Calculated properties

PBEsol on HSE06 geometries predicts that a substitutional Hg impurity at the Ti site in tetragonal strontium titanate (charge -1, spin 1/2, about C1 symmetry, nucleus: O with 1 Ti at 1.78 Å, 1 Hg at 2.24 Å and 3 Sr at 2.47 to 2.99 Å, 2.24 Å from the atom with the most spin) (remark: this charge is never the stable one; some of the distortion may be the host's own) has an isotropic ¹⁷O hyperfine coupling a of 4.56 MHz, an axial ¹⁷O hyperfine coupling b (A∥ = a + 2b) of 0.17 MHz, a quadrupole coupling eQVzz/h of ¹⁷O of -1.48 MHz and a net spin on the atom (in its Voronoi cell) of -0.004 electrons.
HSE06 gives the complex formed by a substitutional Sc impurity at the Hf site and a substitutional F impurity at the O site in monoclinic hafnium oxide (charge -1, spin 1/2, on the O site with 3 Hf at a mean 2.08 Å, about C1 symmetry, nucleus: O with 4 Hf at 2.12 to 2.28 Å, 2.13 Å from the atom with the most spin) an isotropic ¹⁷O hyperfine coupling a of -4.25 MHz, an axial ¹⁷O hyperfine coupling b (A∥ = a + 2b) of -7.07 MHz, a quadrupole coupling eQVzz/h of ¹⁷O of 0.39 MHz, a field-gradient asymmetry η of 0.70, a net spin on the atom (in its Voronoi cell) of 0.089 electrons and a net p spin on the atom (in its PAW sphere) of 0.021 electrons.
HSE06 gives N on O's site next to N on O's site in monoclinic ZrO2 in P21/c (charge +3, spin 1/2, on the O site with 3 Zr at a mean 2.09 Å and the O site with 3 Zr at a mean 2.09 Å, about C1 symmetry, nucleus: O with 4 Zr at 2.05 to 2.34 Å, 3.64 Å from the atom with the most spin) an isotropic ¹⁷O hyperfine coupling a of -3.95 MHz, an axial ¹⁷O hyperfine coupling b (A∥ = a + 2b) of -1.82 MHz, a quadrupole coupling eQVzz/h of ¹⁷O of 0.85 MHz, a field-gradient asymmetry η of 0.07, a net spin on the atom (in its Voronoi cell) of 0.012 electrons and a net s spin on the atom (in its PAW sphere) of 0.001 electrons.
r²SCAN on HSE06 geometries predicts that the complex formed by a substitutional N impurity at the O site and a substitutional Ag impurity at the Zn site in zinc oxide (ZnO) (charge 0, spin 1, about C1 symmetry, nucleus: O with 3 Zn at 1.94 to 1.95 Å and 1 Ag at 2.23 Å, 3.46 Å from the atom with the most spin) (remark: the ground state is unsure; in a test radical the isotropic part was over 25% off the all-electron value) has an isotropic ¹⁷O hyperfine coupling a of -9.49 MHz and an axial ¹⁷O hyperfine coupling b (A∥ = a + 2b) of -5.19 MHz.
PBEsol on HSE06 geometries predicts that the complex formed by a substitutional La impurity at the Zr site and a substitutional C impurity at the O site in ordered Hf0.5Zr0.5O2 in Pc, No. 7 (polar orthorhombic phase, Hf and Zr in alternate (001) planes, charge 0, spin 1/2, on the O site with 1 Hf and 2 Zr at a mean 2.11 Å, about C1 symmetry, nucleus: O with 1 C at 1.44 Å, 2 Hf at 2.28 to 2.37 Å and 2 Zr at 2.37 to 2.38 Å, 1.44 Å from the atom with the most spin) has an isotropic ¹⁷O hyperfine coupling a of -3.62 MHz, an axial ¹⁷O hyperfine coupling b (A∥ = a + 2b) of -15.0 MHz, a quadrupole coupling eQVzz/h of ¹⁷O of -6.38 MHz and a net spin on the atom (in its Voronoi cell) of 0.096 electrons.
DD-PBE0 on HSE06 geometries gives Ag on Ga's site in β-Ga2O3 in C2/m (charge 0, spin 1, on the Ga site with 6 O at a mean 2.00 Å, about Cs symmetry, nucleus: O with 2 Ga at 1.83 to 1.93 Å and 1 Ag at 2.11 Å, 2.11 Å from the atom with the most spin, mean of 2 alike) an isotropic ¹⁷O hyperfine coupling a of -34.8 MHz, an axial ¹⁷O hyperfine coupling b (A∥ = a + 2b) of -19.7 MHz, a quadrupole coupling eQVzz/h of ¹⁷O of 6.11 MHz and a net spin on the atom (in its Voronoi cell) of 0.229 electrons.
PBEsol on HSE06 geometries gives Re on Al's site in alpha-Al2O3 in R-3c (charge +1, spin 3/2, about C3 symmetry, nucleus: O with 4 Al at 1.82 to 1.98 Å, 3.85 Å from the atom with the most spin, mean of 3 alike) an isotropic ¹⁷O hyperfine coupling a of -1.42 MHz, an axial ¹⁷O hyperfine coupling b (A∥ = a + 2b) of -0.38 MHz, a quadrupole coupling eQVzz/h of ¹⁷O of 2.14 MHz and a net spin on the atom (in its Voronoi cell) of 0.004 electrons.
r²SCAN on HSE06 geometries predicts that a substitutional Ni impurity at the Ti site in rutile titanium dioxide (charge +1, spin 1/2, about C1 symmetry, nucleus: O with 1 Ni at 1.88 Å and 2 Ti at 1.90 to 2.07 Å, 2.62 Å from the atom with the most spin) (remark: this charge is never the stable one; the ground state is unsure; in a test radical the isotropic part was over 25% off the all-electron value) has an isotropic ¹⁷O hyperfine coupling a of -4.07 MHz and an axial ¹⁷O hyperfine coupling b (A∥ = a + 2b) of -4.35 MHz.